DFT results

HfNiY (space group P4/nmm) by PET-OMat-S (machine-learned potential) -> Voigt–Reuss–Hill shear modulus 33.17 GPa, Young's modulus (Voigt–Reuss–Hill average) 87.94 GPa, second-order elastic constant C<sub>11</sub> 130.1 GPa, second-order elastic constant C<sub>12</sub> 62.35 GPa, second-order elastic constant C<sub>13</sub> 57.46 GPa, second-order elastic constant C<sub>33</sub> 141.7 GPa